DFT results

4-atom Au cluster on the clean buckled-dimer Si(100)-p(2×2) surface, lowest-energy structure found, unreacted with the surface | PBEsol (remark: the same calculation in r2SCAN+rVV10 missed its lab check; rests on an intact structure that is metastable against reacting with the surface) | E/atom above the bulk metal 0.04 eV | binding energy per atom relative to free atoms (positive = bound) 3.69 eV | energy to split into supported clusters of 2 and 2 atoms 0.17 eV
supported Co_2 cluster on 1L PtSe2 (1T polytype), lowest-energy structure found, unreacted with the surface | r2SCAN+rVV10 (remark: this method missed its lab check; rests on an intact structure that is metastable against reacting with the surface; the reference is hcp Co, though this method puts fcc lower) | E/atom above the bulk metal 2.45 eV
Ni_6 cluster on the clean m-HfO2(-111) surface, lowest-energy structure found, unreacted with the surface | r2SCAN+rVV10 (remark: this method missed its lab check) | E/atom above the bulk metal 1.47 eV | binding energy per atom relative to free atoms (positive = bound) 3.38 eV | energy to split into supported clusters of 4 and 2 atoms 1.73 eV | energy to split into supported clusters of 3 and 3 atoms 1.91 eV
Ir_n (n = 2) on an α-cristobalite SiO2(101) slab with 4.9 surface Si-H bonds per nm², lowest-energy motif found, surface reactions not excluded | r2SCAN+rVV10 (remark: this method missed its lab check; it reacts with the surface, and a lower structure may well be missing) | E/atom above the bulk metal 2.90 eV | binding energy per atom relative to free atoms (positive = bound) 4.68 eV
3-atom Mo cluster on bare Si0.5Ge0.5(100), with buckled dimers (p(2×2)), lowest-energy structure found, unreacted with the surface | PBEsol (remark: the same calculation in r2SCAN+rVV10 missed its lab check; may include a change of the surface itself; an atom lies within the surface; rests on an intact structure that is metastable against reacting with the surface) | E/atom above the bulk metal 1.50 eV | binding energy per atom relative to free atoms (positive = bound) 5.62 eV
cluster of 5 Ir atoms on the bare RuO2(110) surface, lowest-energy structure found, unreacted with the surface | PBEsol (remark: the same calculation in r2SCAN+rVV10 missed its lab check; the slab's magnetism may be an artefact) | E/atom above the bulk metal 1.82 eV | binding energy per atom relative to free atoms (positive = bound) 6.55 eV
a 4-atom Pt cluster on a free monolayer of MoS2, with one top S in 16 missing, lowest form found, unreacted with the surface | rev-vdW-DF2 (remark: the same calculation in r2SCAN+rVV10 missed its lab check) | E/atom above the bulk metal 1.34 eV
4-atom cobalt nucleus on the surface of monolayer WSe2, lowest-energy structure found, unreacted with the surface | r2SCAN+rVV10 (remark: this method missed its lab check; rests on an intact structure that is metastable against reacting with the surface; the reference is hcp Co, though this method puts fcc lower) | E/atom above the bulk metal 2.42 eV
W_3 cluster on the clean α-MoO3(010) surface, lowest-energy structure found, unreacted with the surface | r2SCAN+rVV10 (remark: this method missed its lab check; may include a change of the surface itself; an atom lies within the surface; rests on an intact structure that is metastable against reacting with the surface) | E/atom above the bulk metal 1.56 eV | binding energy per atom relative to free atoms (positive = bound) 6.80 eV
a 3-atom Co cluster on Pt(111), lowest form found, unreacted with the surface | r2SCAN+rVV10 (remark: this method missed its lab check; includes a change of the slab's own moment; the program warned about an electronic state; the reference is hcp Co, though this method puts fcc lower) | E/atom above the bulk metal 0.55 eV
cluster of 6 Pd atoms on W(110), lowest-energy structure found, unreacted with the surface | RPBE (remark: the same calculation in r2SCAN+rVV10 missed its lab check; this method wrongly makes the bulk metal magnetic) | E/atom above the bulk metal -0.92 eV
a 4-atom Co cluster on Ru(0001), lowest form found, unreacted with the surface | r2SCAN+rVV10 (remark: this method missed its lab check; the program warned about an electronic state; the reference is hcp Co, though this method puts fcc lower) | E/atom above the bulk metal 0.55 eV
Pd_5 cluster on the clean α-Al2O3(0001) surface, lowest-energy structure found, unreacted with the surface | r2SCAN+rVV10 (remark: this method missed its lab check; this method wrongly makes the bulk metal magnetic) | E/atom above the bulk metal 1.58 eV
Co_3/h-BN monolayer, lowest-energy structure found, unreacted with the surface | r2SCAN+rVV10 (remark: this method missed its lab check; the reference is hcp Co, though this method puts fcc lower) | E/atom above the bulk metal 3.05 eV
cluster of 6 Au atoms on the bare TiN(100) surface, lowest-energy structure found, unreacted with the surface | r2SCAN+rVV10 (remark: this method missed its lab check; a larger cell may hold a lower, longer shape) | E/atom above the bulk metal 0.72 eV | binding energy per atom relative to free atoms (positive = bound) 3.10 eV | energy to split into supported clusters of 4 and 2 atoms 0.54 eV | energy to split into supported clusters of 3 and 3 atoms 0.87 eV
supported Au_3 cluster on 1L HfS2 (1T polytype), lowest-energy structure found, unreacted with the surface | PBEsol (remark: the same calculation in r2SCAN+rVV10 missed its lab check) | E/atom above the bulk metal 1.41 eV | binding energy per atom relative to free atoms (positive = bound) 2.32 eV
cluster of 5 Co atoms on Cu(111), lowest-energy structure found, unreacted with the surface | r2SCAN+rVV10 (remark: this method missed its lab check; the reference is hcp Co, though this method puts fcc lower) | E/atom above the bulk metal 1.20 eV
3-atom Pd cluster on bare NiSi(010), in the setting Pnma, whose b is the shortest axis, lowest-energy motif found, surface reactions not excluded | RPBE (remark: the same calculation in r2SCAN+rVV10 missed its lab check; may include a change of the surface itself; it reacts with the surface, and a lower structure may well be missing; this method wrongly makes the bulk metal magnetic; the thin slab distorts; the surface is metastable, as it has a lower form) | E/atom above the bulk metal -1.03 eV
Mo_6 supported on β-Si3N4 (10-10) with 4.5 NH2 per nm² and 4.5 NH per nm², lowest-energy structure found, unreacted with the surface | r2SCAN+rVV10 (remark: this method missed its lab check; may include a change of the surface itself) | E/atom above the bulk metal 2.62 eV | binding energy per atom relative to free atoms (positive = bound) 3.36 eV
a 2-atom Pd cluster on Co(0001), lowest form found, unreacted with the surface | r2SCAN+rVV10 (remark: this method missed its lab check; this method wrongly makes the bulk metal magnetic) | E/atom above the bulk metal 0.39 eV
a 2-atom W cluster on monolayer MoTe2, lowest form found, unreacted with the surface | PBEsol (remark: the same calculation in r2SCAN+rVV10 missed its lab check; rests on an intact structure that is metastable against reacting with the surface) | E/atom above the bulk metal 5.38 eV | binding energy per atom relative to free atoms (positive = bound) 3.76 eV
3-atom Cu cluster on Ge(100)-(2×1):H with one H on each dimer atom, lowest-energy structure found, unreacted with the surface | PBEsol (remark: the same calculation in r2SCAN+rVV10 missed its lab check; rests on an intact structure that is metastable against reacting with the surface; the flat form isn't level) | E/atom above the bulk metal 1.38 eV | binding energy per atom relative to free atoms (positive = bound) 2.69 eV
cluster of 4 Cu atoms on the bare InP(110) surface, lowest-energy structure found, unreacted with the surface | PBEsol (remark: the same calculation in r2SCAN+rVV10 missed its lab check; an atom lies within the surface; rests on an intact structure that is metastable against reacting with the surface) | E/atom above the bulk metal 0.75 eV | binding energy per atom relative to free atoms (positive = bound) 3.32 eV | energy to split into supported clusters of 2 and 2 atoms 0.54 eV
a 6-atom Co cluster on Ta(110), lowest form found, unreacted with the surface | r2SCAN+rVV10 (remark: this method missed its lab check; its magnetic state differs between methods; the reference is hcp Co, though this method puts fcc lower) | E/atom above the bulk metal 0.16 eV